| formula | space group | case | theory | remark | result |
|---|---|---|---|---|---|
| ZnGePAs | R3m, No. 160 | - | HSE06 | doubtful: it includes the strain energy of another functional's geometry | E_form -0.21 eV per atom |
| ScCu₃ | P6₃/mmc, No. 194 | fixed ScRh₃ cell | AM05 | - | calculated band gap E_g 0.00 eV |
| SnGe5C2 | Cmm2 | - | LDA | without LO-TO splitting | ω_max(Γ) 556 1/cm |
| SrAgIn2 | R3m | - | HSE06 | - | lowest zone-centre optic mode frequency (negative when imaginary) 53.22 1/cm |
| La₂ZrInO | P4/mmm, No. 123 | - | PBEsol | - | N(E) within ~0.2 eV of E_F 0.917 states/eV per atom; Voigt–Reuss–Hill shear modulus 34.49 GPa; isotropic Young's modulus in the Voigt–Reuss–Hill (VRH) scheme 91.04 GPa; elastic tensor component C11 149.3 GPa; elastic tensor component C12 19.93 GPa; elastic tensor component C13 64.07 GPa |
| Sc₂ZrAl₆ | P6/mmm, No. 191 | - | r²SCAN | - | E_form -0.52 eV per atom |
| Sc4GeSe2S | P2/m | - | PBEsol | - | lowest zone-centre optic mode frequency (negative when imaginary) 101.8 1/cm |
| VMo2TaS8 | Pmm2 | - | r2SCAN+D3(BJ) | without LO-TO splitting | ω_max(Γ) 430 1/cm |